crystal & symmetry & case & functional & remark & result \\
\hline
tetragonal Co1 Mn1 Pt6 & P4/mmm & neutral Co on the Pt site (next to 4 Co and 8 Pt), 32-atom cell & GGA-PBEsol & not the ground state; doubtful & net magnetic moment of the simulation cell (spin only) 31.27 μ_B \\
tetragonal silicon disulfide & I-42d & Li-for-Si substitution, 1 in 8 & mTASK & - & net magnetic moment of the simulation cell (spin only) 1 μ_B; maximum local spin moment 0.351 μ_B \\
α-rhombohedral boron & - & substitutional Be (6-fold site), 2.08% Be & vdW-DF-cx & doubtful: the moment doesn't fit the electron count, so bands are partly filled on this k-mesh & net magnetic moment of the simulation cell (spin only) 0.847 μ_B; maximum local spin moment 0.217 μ_B \\
KTaN2 & I-42d & neutral Ta vacancy, 32-atom cell & GGA-PBEsol & - & net magnetic moment of the simulation cell (spin only) 5 μ_B; maximum local spin moment 0.629 μ_B \\
tetragonal Ga2 S2 Te1 & I41md & W-for-Ga substitution, 1 in 16 & DD-RSH-CAM & doubtful: a missing or small moment may come from starting with too little spin, or none & net magnetic moment of the simulation cell (spin only) 1 μ_B; maximum local spin moment 0.845 μ_B \\
triclinic Cu1 K6 O8 Si2 & P-1 & S-for-O substitution (site 3 of 4), 12.5% S & PBEsol+D3(BJ) & - & net magnetic moment of the simulation cell (spin only) 1 μ_B; maximum local spin moment 0.497 μ_B \\
magnetite (Fe3O4) & Fd-3m & P substituting for O, 12.5% P & r2SCAN+SOC & doubtful: the cells may be in different spin or electronic states, so their differences needn't come from the stated change & net magnetic moment of the simulation cell (spin only) 17 μ_B \\
monoclinic Ag2 S4 Si1 Zn1 & Pc & Sb-for-Si substitution, 1 in 4 & r²SCAN & - & net magnetic moment of the simulation cell (spin only) 1 μ_B; maximum local spin moment 0.203 μ_B \\
rhombohedral C7 Si6 Sn1 & R3 & neutral C self-interstitial, 28-atom cell & WC & - & net magnetic moment of the simulation cell (spin only) 2 μ_B; maximum local spin moment 0.234 μ_B \\
triclinic copper tungstate & P-1 & Ta-for-W substitution, 1 in 4 & r2SCAN+rVV10 & not the ground state & net magnetic moment of the simulation cell (spin only) 3 μ_B; maximum local spin moment 0.696 μ_B \\
trigonal Na1 O8 Rb3 Ru2 & P-3m1 & neutral Na self-interstitial, 28-atom cell & TASK & - & net magnetic moment of the simulation cell (spin only) 7 μ_B; maximum local spin moment 1.135 μ_B \\
tetragonal Ba1 Cu2 O2 & I41/amd & Hf-for-Cu substitution, 1 in 12 & r2SCAN+D3(BJ) & doubtful & net magnetic moment of the simulation cell (spin only) 0.407 μ_B; maximum local spin moment 0.100 μ_B \\
tetragonal In1 N7 Sc6 & I4/mmm & C-for-N substitution (site 3 of 4), 14.3% C & GGA-PBEsol & doubtful & net magnetic moment of the simulation cell (spin only) 0.185 μ_B; maximum local spin moment 0.073 μ_B \\
2H-barium nickelate & P63/mmc & Al-for-Ni substitution, 1 in 6 & r2SCAN+rVV10 & - & net magnetic moment of the simulation cell (spin only) 1 μ_B; maximum local spin moment 0.072 μ_B \\
tetragonal Ca1 Cu2 F8 Sr1 & I-4 & neutral interstitial Li, 24-atom cell & GGA-PBEsol & - & net magnetic moment of the simulation cell (spin only) 3 μ_B; maximum local spin moment 0.611 μ_B \\
monoclinic lead cobalt tungstate (Pb2CoWO6) & C2/m & vanadium-for-W substitution, 1 in 4 & r²SCAN & not the ground state & net magnetic moment of the simulation cell (spin only) 13 μ_B; maximum local spin moment 2.795 μ_B \\
rhombohedral O6 Pt1 Sr3 Zn1 & R-3c & Ga-for-Zn substitution, 1 in 4 & HSE & - & net magnetic moment of the simulation cell (spin only) 1 μ_B; maximum local spin moment 0.284 μ_B \\
trigonal Al2 Mo1 O9 Sr3 & P-3m1 & neutral missing Sr atom (site 2 of 2), 45-atom cell & GGA-PBEsol & - & net magnetic moment of the simulation cell (spin only) 2 μ_B; maximum local spin moment 0.222 μ_B \\
rhombohedral Al6 Ge5 & R-3c & Cr-for-Al substitution, 1 in 24 & HSE & doubtful: the moment doesn't fit the electron count, so bands are partly filled on this k-mesh & net magnetic moment of the simulation cell (spin only) 3.5 μ_B; maximum local spin moment 3.669 μ_B \\
triclinic H2 Mn1 O5 P1 & P-1 & - & vdW-DF-cx & - & net magnetic moment of the simulation cell (spin only) 16 μ_B; maximum local spin moment 3.569 μ_B \\
monoclinic FeC6N6H8O2 & C2/m & F-for-O substitution, 1 in 4 & LDA & - & net magnetic moment of the simulation cell (spin only) 7.001 μ_B; maximum local spin moment 3.320 μ_B \\
monoclinic In1 N4 Sc1 Y2 & C2/m & neutral missing Y atom (site 1 of 2), 32-atom cell & GGA-PBEsol & doubtful: the moment doesn't fit the electron count, so bands are partly filled on this k-mesh & net magnetic moment of the simulation cell (spin only) 2.221 μ_B; maximum local spin moment 0.260 μ_B \\
monoclinic Cl3 Cr1 Rb1 & C2/c & neutral interstitial H, 40-atom cell & LDA & not the ground state & net magnetic moment of the simulation cell (spin only) 31 μ_B; maximum local spin moment 3.810 μ_B \\
palladium(II) chloride (PdCl2) & - & neutral Pd on the Cl site in a sheet, 36-atom cell & r²SCAN & - & net magnetic moment of the simulation cell (spin only) 1 μ_B; maximum local spin moment 0.341 μ_B \\